[PBE] Ag6AsPS8 [Pm] (remark: doubtful: it includes the strain energy of another functional's geometry): excess enthalpy over a mechanical mixture of Pmn21 Ag3PS4 and Pmn21 Ag3AsS4 = 1.132 meV atom⁻¹